Calculated properties

| crystal | system | method | remark | result |
|---|---|---|---|---|
| dissociation of adsorbed CH$_3$CH(CH$_3$)OH into adsorbed CH$_3$C(CH$_3$)OH and H on F-precovered Mo(110) (10.7 F atoms per nm²) | lateral cell area: 1.12 nm² | harmonic transition-state theory on r²SCAN+rVV10//rev-vdW-DF2 | the same calculation in rev-vdW-DF2 missed its lab check on clean surfaces' barriers; the layer has a lower arrangement that the search missed; the barrier may be too high, as the path starts above the reactants' lowest state; the barrier may be too low, as DFT didn't follow the whole path; may be too fast, as any rise to the separated fragments isn't counted | log10 of the rate constant of the forward reaction in s⁻¹ at 200 °C -2.0; log10 of the rate constant of the forward reaction in s⁻¹ at 300 °C 0.7; log10 of the rate constant of the forward reaction in s⁻¹ at 400 °C 2.6 |
| the reaction Ru(acac)2(CO)2* → Ru(acac)(CO)2* + acac* on Ru(0001) precovered with 5.7 CO per nm² | 1.59 nm² cell, acac: acetylacetonate | harmonic transition-state theory on optB88-vdW//rev-vdW-DF2 | the same calculation in rev-vdW-DF2 missed its lab check on clean surfaces' barriers; a lower path may have been missed; DFT didn't follow the whole path; may be too fast, as any rise to the separated fragments isn't counted | log10 of the rate constant of the forward reaction in s⁻¹ at 200 °C 3.4; log10 of the rate constant of the forward reaction in s⁻¹ at 300 °C 5.2; log10 of the rate constant of the forward reaction in s⁻¹ at 400 °C 6.5 |
| the reaction Cu(hfac)(cod)* + H* → Cu(cod)* + Hhfac* on Al-terminated θ-CuAl2(001) precovered with 13.7 H per nm² | 1.83 nm² cell, Hhfac: hexafluoroacetylacetone (enol), cod: 1,5-cyclooctadiene, hfac: hexafluoroacetylacetonate | harmonic transition-state theory on RPBE//rev-vdW-DF2 | the surface itself rearranges; the layer rearranges into a higher form than its reference, and a lower one may exist; an adsorbed state may be short-lived; it may split as it lands; may include a further rebuilding of the surface; only an estimate, as no saddle converged; may be too fast, as any rise to the separated fragments isn't counted | log10 of the forward rate coefficient in s⁻¹ per surface site at 200 °C, for unit coverages of the reactants -7.2; log10 of the forward rate coefficient in s⁻¹ per surface site at 300 °C, for unit coverages of the reactants -3.7; log10 of the forward rate coefficient in s⁻¹ per surface site at 400 °C, for unit coverages of the reactants -1.2 |
| reaction Zr(CH3NCH2)(N(CH3)2)3* → Zr(N(CH3)2)3* + CH3NCH2* on Al-terminated D023-ZrAl3(110) | - | harmonic transition-state theory on r²SCAN+rVV10//rev-vdW-DF2 | the same calculation in rev-vdW-DF2 missed its lab check on barriers | log10 of the rate constant of the forward reaction in s⁻¹ at 200 °C 3.1; log10 of the rate constant of the forward reaction in s⁻¹ at 300 °C 4.7; log10 of the rate constant of the forward reaction in s⁻¹ at 400 °C 5.8; log10 of the reverse rate constant in s⁻¹ at 300 °C, per site at unit coverages 5.7 |
| dissociation of adsorbed CHCC into adsorbed CCC and H on the Co/Si-terminated CoSi$_2$(110) surface | - | harmonic transition-state theory on RPBE//rev-vdW-DF2 | - | log10 of the rate constant of the forward reaction in s⁻¹ at 200 °C -1.4; log10 of the rate constant of the forward reaction in s⁻¹ at 300 °C 1.2; log10 of the rate constant of the forward reaction in s⁻¹ at 400 °C 3.1; log10 of the reverse rate constant in s⁻¹ at 300 °C, per site at unit coverages 8.3 |
| H–I bond scission in adsorbed HI to give adatoms on fluorine-precovered Ir(111) (13.6 F atoms/nm²) | lateral cell area: 1.03 nm² | harmonic transition-state theory on r²SCAN+rVV10//rev-vdW-DF2 | the same calculation in rev-vdW-DF2 missed its lab check on clean surfaces' barriers; an adsorbed state may be short-lived | log10 of the rate constant of the forward reaction in s⁻¹ at 200 °C 10.0; log10 of the rate constant of the forward reaction in s⁻¹ at 300 °C 10.5; log10 of the rate constant of the forward reaction in s⁻¹ at 400 °C 10.8 |
| C–SiH$_3$ bond scission in cyclo[C(CH$_3$)(SiH$_3$)CHCHCHCH]* giving (MeCp)* + SiH$_3$* on Si-terminated HfSi(210) (lattice axes b < c < a) | - | harmonic transition-state theory on optB88-vdW//rev-vdW-DF2 | the same calculation in rev-vdW-DF2 missed its lab check on barriers | log10 of the rate constant of the forward reaction in s⁻¹ at 200 °C 9.5; log10 of the rate constant of the forward reaction in s⁻¹ at 300 °C 10.2; log10 of the rate constant of the forward reaction in s⁻¹ at 400 °C 10.7; log10 of the reverse rate constant in s⁻¹ at 300 °C, per site at unit coverages 3.2; log10 of the fraction of gas-phase collisions with the surface that lead to reaction at 300 °C 0.0 |
| step H$_2$* + Cl* → HCl* + H* on Al/Ir-terminated IrAl(110) at a pre-existing Cl coverage of 7.8 per nm² | lateral cell area: 1.02 nm² | harmonic transition-state theory on optB88-vdW//rev-vdW-DF2 | the same calculation in rev-vdW-DF2 missed its lab check on clean surfaces' barriers; the layer rearranges into a higher form than its reference, and a lower one may exist | log10 of the forward rate coefficient in s⁻¹ per surface site at 200 °C, for unit coverages of the reactants -2.1; log10 of the forward rate coefficient in s⁻¹ per surface site at 300 °C, for unit coverages of the reactants -0.2; log10 of the forward rate coefficient in s⁻¹ per surface site at 400 °C, for unit coverages of the reactants 1.1; log10 of the reverse rate constant in s⁻¹ at 300 °C, per site at unit coverages -1.7 |
| the reaction Rh(acac)(CO)2* → Rh(CH3C(O)CHC(CH2)O)(CO)2* + H* on Rh(211) precovered with 7.9 NH per nm² | 1.78 nm² cell, acac: acetylacetonate | harmonic transition-state theory on r²SCAN+rVV10//rev-vdW-DF2 | the same calculation in rev-vdW-DF2 missed its lab check on clean surfaces' barriers; the slab's lower magnetic state isn't used; may be too fast, as any rise to the separated fragments isn't counted | log10 of the rate constant of the forward reaction in s⁻¹ at 200 °C -1.3; log10 of the rate constant of the forward reaction in s⁻¹ at 300 °C 1.1; log10 of the rate constant of the forward reaction in s⁻¹ at 400 °C 2.7; log10(reaction probability per collision from the gas) at 300 °C, site blocking by the layer ignored 0.0 |
| Al(C$_2$H$_5$)Cl* → Al(C$_2$H$_5$)* + Cl* step on a η2-CuAl(001) slab with Al/Cu termination, Miller indices referred to axes b < c < a | - | harmonic transition-state theory on r²SCAN+rVV10//rev-vdW-DF2 | the same calculation in rev-vdW-DF2 missed its lab check on barriers | log10 of the rate constant of the forward reaction in s⁻¹ at 200 °C 6.1; log10 of the rate constant of the forward reaction in s⁻¹ at 300 °C 7.2; log10 of the rate constant of the forward reaction in s⁻¹ at 400 °C 8.0; log10 of the reverse rate constant in s⁻¹ at 300 °C, per site at unit coverages 8.8 |
| SiH$_2$CH$_3$* → SiHCH$_3$* + H* on the Mo/Si-terminated (110) surface of tetragonal MoSi$_2$ | - | harmonic transition-state theory on optB88-vdW//rev-vdW-DF2 | the same calculation in rev-vdW-DF2 missed its lab check on barriers | log10 of the rate constant of the forward reaction in s⁻¹ at 200 °C 10.5; log10 of the rate constant of the forward reaction in s⁻¹ at 300 °C 11.0; log10 of the rate constant of the forward reaction in s⁻¹ at 400 °C 11.3; log10 of the reverse rate constant in s⁻¹ at 300 °C, per site at unit coverages 7.9 |
| reaction Ni(tmeda)Cl* + Al(C2H5)3Cl* → Ni(tmeda)(C2H5)Cl* + Al(C2H5)2Cl* on Al-terminated Ni2Al3(10-11) | tmeda: tetramethylethylenediamine | harmonic transition-state theory on optB88-vdW//rev-vdW-DF2 | the same calculation in rev-vdW-DF2 missed its lab check on barriers; the path may rise further; only an estimate, as no saddle converged | log10 of the forward rate coefficient in s⁻¹ per surface site at 200 °C, for unit coverages of the reactants -0.2; log10 of the forward rate coefficient in s⁻¹ per surface site at 300 °C, for unit coverages of the reactants 1.8; log10 of the forward rate coefficient in s⁻¹ per surface site at 400 °C, for unit coverages of the reactants 3.3 |
| reaction iPr-dad* → CH3CH(CH3)NCHCHNC(CH3)CH3* + H* on Ni/Si-terminated NiSi(010) (axes b < a < c) | iPr-dad: 1,4-diisopropyl-1,4-diazabutadiene | harmonic transition-state theory on optB88-vdW//rev-vdW-DF2 | the same calculation in rev-vdW-DF2 missed its lab check on barriers | log10 of the rate constant of the forward reaction in s⁻¹ at 200 °C 5.0; log10 of the rate constant of the forward reaction in s⁻¹ at 300 °C 6.3; log10 of the rate constant of the forward reaction in s⁻¹ at 400 °C 7.3; log10 of the reverse rate constant in s⁻¹ at 300 °C, per site at unit coverages 4.5; log10 of the fraction of gas-phase collisions with the surface that lead to reaction at 300 °C 0.0 |
| AlHF$_2$* → AlHF* + F* on the Al-terminated NiAl(100) surface | - | harmonic transition-state theory on r²SCAN+rVV10//rev-vdW-DF2 | the same calculation in rev-vdW-DF2 missed its lab check on barriers | log10 of the rate constant of the forward reaction in s⁻¹ at 200 °C 7.1; log10 of the rate constant of the forward reaction in s⁻¹ at 300 °C 8.1; log10 of the rate constant of the forward reaction in s⁻¹ at 400 °C 8.9; log10 of the reverse rate constant in s⁻¹ at 300 °C, per site at unit coverages 7.0; log10 of the fraction of gas-phase collisions with the surface that lead to reaction at 300 °C 0.0 |
| the reaction CH2CHO* + O* → CH2CO* + OH* on Pt(111) | - | harmonic transition-state theory on optB88-vdW//rev-vdW-DF2 | the same calculation in rev-vdW-DF2 missed its lab check on barriers | log10 of the forward rate coefficient in s⁻¹ per surface site at 200 °C, for unit coverages of the reactants 2.3; log10 of the forward rate coefficient in s⁻¹ per surface site at 300 °C, for unit coverages of the reactants 4.3; log10 of the forward rate coefficient in s⁻¹ per surface site at 400 °C, for unit coverages of the reactants 5.7; log10 of the reverse rate constant in s⁻¹ at 300 °C, per site at unit coverages -1.2 |
| the reaction CH2CHCC* → CHCHCC* + H* on Si/Ti-terminated C54-TiSi2(131) (axes a < b < c) | - | harmonic transition-state theory on RPBE//rev-vdW-DF2 | - | log10 of the rate constant of the forward reaction in s⁻¹ at 200 °C 6.2; log10 of the rate constant of the forward reaction in s⁻¹ at 300 °C 7.3; log10 of the rate constant of the forward reaction in s⁻¹ at 400 °C 8.0; log10 of the reverse rate constant in s⁻¹ at 300 °C, per site at unit coverages 9.4 |
| the reaction TaH2(NH3)Cp2* → TaH2(NH2)Cp2* + H* on N-terminated ε-TaN(10-11) | - | harmonic transition-state theory on rev-vdW-DF2 | this method missed its lab check on barriers; an adsorbate's ring lies on the surface, and has nearly left its metal; the saddle is mainly another motion than the bond's breaking | log10 of the rate constant of the forward reaction in s⁻¹ at 200 °C 0.0; log10 of the rate constant of the forward reaction in s⁻¹ at 300 °C 2.5; log10 of the rate constant of the forward reaction in s⁻¹ at 400 °C 4.2 |
| reaction Hf(NH3)Cp2* → HfCp2* + NH3* on Hf/N-terminated HfN(100) | - | harmonic transition-state theory on r²SCAN+rVV10//rev-vdW-DF2 | the same calculation in rev-vdW-DF2 missed its lab check on barriers; the saddle has no imaginary mode on a rigid slab | log10 of the rate constant of the forward reaction in s⁻¹ at 200 °C 11.0; log10 of the rate constant of the forward reaction in s⁻¹ at 300 °C 11.3; log10 of the rate constant of the forward reaction in s⁻¹ at 400 °C 11.5; log10 of the reverse rate constant in s⁻¹ at 300 °C, per site at unit coverages 9.2 |